the Fe2CoNi (110) surface [Pmmm] (film thickness 5.9 Å) was studied in LDA, where its net magnetic moment equals 1.65 μB/atom.
Within PBEsol, the (110) surface of B2 CoFe [Pm-3m] (12.1 Å film) is found to have a net magnetic moment of 2.25 μB/atom.